First-principles data

Calculations on the etch step (*Ge)2GeH2 + H(g) → (*Ge)GeH3 + *Ge• (H• breaking the Ge-Ge back bond; once the site has reacted with 1 H2) on H-terminated Si0.5Ge0.5(100)-(2×1) surface with one H per dimer atom (surface area of 1.22 nm² per cell) with r2SCAN+rVV10 (remark: this method missed its lab check on barriers; no saddle was found; one random arrangement of the alloy; semilocal DFT tends to lower or remove radicals' barriers) yield an activation barrier (from the start of the path) of 0.00 eV.
Calculations on the etch step (*O)SiF3 + MeOH(g) → *OH + SiF3(OCH3)(g) (MeOH breaking the last Si-O back bond; once the site has reacted with 1 HF) on (0001) face of alpha-quartz SiO2 bearing 9.7 geminal silanols per square nanometer (simulation cell of 1.44 nm²) with RPBE//r2SCAN+rVV10 (remark: r2SCAN+rVV10 missed its lab check on barriers) yield an activation barrier (from the adsorbed state) of 1.19 eV, a transition-state energy (relative to the separated reactants) of 1.57 eV, a reverse barrier (from the adsorbed products) of 1.40 eV and an overall barrier (largest rise from any state to a later one, desorption included) of 1.57 eV.